{"formula": "Li₂Cu₂TeO₆", "sg": "C2/m, monoclinic", "case": "neutral vacancy on the Cu sublattice, 33-atom cell, from the pure elements", "xc": "DFT (r2SCAN)", "defect formation energy [eV]": 2.4}